## rutile TiO₂ [P4₂/mnm, no. 136], vanadium substitutional on Ti, charge -1, spin 1, about D2h symmetry, nucleus: Ti with 6 O at 1.92 to 2.02 Å, 3.54 Å from the atom with the most spin, mean of 4 alike
HSE06 hybrid DFT results
remark: hardly checked against measurements for such a metal
⁴⁷Ti principal hyperfine coupling constant (smallest in magnitude): -0.43 MHz
principal value of A(⁴⁷Ti) with the second-largest magnitude: -0.60 MHz
⁴⁷Ti hyperfine matrix eigenvalue with the largest absolute value: -1.08 MHz
a_iso^core(⁴⁷Ti): 0.37 MHz